First-principles data

formula, system, functional, remark, interatomic distance between bonded C and H atoms [angstrom], bonded C–C distance [angstrom], z − z(top heavy atom of the adsorbate-free surface) [angstrom]
"Mo(110), with half a layer of O in threefold hollows (2×1)", "C atom (in C4H10Ga; bonded to 3 H and C; one of 2 alike) of reacted GaEt3 (split into C4H10Ga (on O) and C2H5 (on Mo)), coverage 0.89 per nm²", r2SCAN+rVV10, other products may be lower, 1.09, 1.53, 3.0